Simulation summary

r2SCAN meta-GGA gives SrAgAuIn in R3m an unscreened plasma energy of the conduction electrons of 5.83 eV, a lowest unscreened intraband plasma energy over electric-field directions of 4.10 eV, a ħω of the lowest plasmon of 8.50 eV, a plasmonic figure of merit −ε′/ε″ at 633 nm of 1.8, a solar absorptivity of the opaque material of 32 % and a fraction of daylight transmitted by a 10-nm-thick film of 57 %.

r2SCAN meta-GGA predicts that C1 Se2 Y3 in Immm has an E_form of -1.60 eV atom⁻¹.

r2SCAN meta-GGA predicts that Au1 Co2 La5 in I4/mcm has a magnitude of m_s(Co) with SOC of 1.01 μ_B.

r2SCAN meta-GGA gives tetragonal CsN3 a m_e* in the ab plane of 0.81 m₀ and an electron effective mass along c of 3.2 m₀.